First-principles data

At the DFT (r2SCAN) level, the barium gallium oxide Ba2GaO3 (P-1, #2) shows a calculated least direct gap of 2.96 eV.
At the hybrid DFT (HSE06) level, GeTc2O6 (C2/m, #12) shows a calculated least direct gap of 2.90 eV and a density of 6.80 g/cm³.
According to DFT (r2SCAN), Sr3Ca2O5 (R-3m) has a calculated least direct gap of 4.06 eV.
According to DFT (r2SCAN), FeHfSrBaPN2H (Pmmn, #59) has a calculated least direct gap of 0.16 eV.
At the hybrid DFT (HSE06) level, Ca3(BO3)2 (calcium orthoborate) (R-3c, #167) shows a calculated least direct gap of 6.76 eV.
At the hybrid DFT (HSE06) level, Al6Fe4MnCd4S20 (C2, #5) shows a calculated least direct gap of 2.48 eV.
According to hybrid DFT (HSE06), the iron gallium oxide Fe3GaO6 (Pna2_1, #33) has a calculated least direct gap of 3.53 eV, a density of 5.27 g/cm³ and an energy above competing phases of 31 meV/atom.
According to r²SCAN+rVV10, WAsO4 (P1, #1) has a calculated least direct gap of 0.42 eV.